DFT results

PBEsol gives CsMg3ZnPAs2 (Pmm2) a theoretical minimum direct band gap of 0.980 eV. PET-MAD-S 1.6 (machine-learned potential) predicts that V3MoC4 (vanadium molybdenum carbide) (I4/mmm) has an atomic volume of 9.4 Å³ per atom. PBEsol predicts that CuPtNi2Al2 intermetallic (Amm2) (uniaxial strain ∥ [001]: +1.6%, transverse dimensions constant) has a DOS near E_F (about ±0.2 eV) of 0.442 states/eV per atom, an energy relative to the unstrained structure of 2.447 meV per atom and a uniaxial stress (tension positive) of 3.805 GPa. r2SCAN+D3(BJ) gives C2H4P4 (Cc) an atomic volume of 16.4 Å³ per atom. MS-PBEl gives SrMg2Zn2 intermetallic (I4/mmm) a formation enthalpy of -0.16 eV per atom. r²SCAN gives Ta3Ag intermetallic (Cmmm) (at 8 GPa) a lattice constant a of 3.370 Å, a cell parameter along the b axis of 4.385 Å, a c of 9.221 Å, a theoretical density of 15.86 g cm⁻³ and a mean nearest-neighbor separation of 2.765 Å. Experiment gives unstrained Mg2SnS4 (orthorhombic, Pnma) a band gap of 2.05 eV (approximate). B1WC gives Mg2SnS4 (magnesium tin sulfide) (I-42m) ((100) in-plane biaxial strain of +1.2%) a theoretical band-gap energy of 3.58 eV. r²SCAN gives Na2ZnTiTe4 (I-4) a formation enthalpy of -0.80 eV per atom. LMBJ predicts that PbGeO3 (Pmmn) has a theoretical minimum direct band gap of 3.725 eV. r2SCAN+rVV10 predicts that C11H8BrN3O (P-1) (at 3 GPa) (remark: doubtful) has a m_e* of 2.43 m0. HSE06+D3(BJ) gives NbPt4Se8Te2 (P3m1) (at 0.5 GPa) an atomic volume of 20.2 Å³ per atom. r²SCAN gives C8H8I4 (P2_1/c) (uniaxially strained by +2% along [010]) a theoretical band-gap energy of 2.65 eV. r2SCAN+D3(BJ) predicts that C4H4FN3O (P2_1/c) (at 4 GPa) (remark: doubtful) has a m_e* of 3.21 m0. MACE-MPA-0 (machine-learned potential) predicts that BaNi2Si (barium nickel silicide) (R3m) has an atomic volume of 20.8 Å³ per atom. vdW-DF2 predicts that CrMoSi3C5 (R3m) has a DOS near E_F (about ±0.2 eV) of 0.148 states/eV per atom, a spin polarization ratio near the Fermi energy of 6.47 % and a maximum site-projected spin moment of 2.077 μB. HSE06 gives SrLaCd2Si2 (strontium lanthanum cadmium silicide) (Pmma) a DOS near E_F (about ±0.4 eV) of 0.445 states/eV per atom.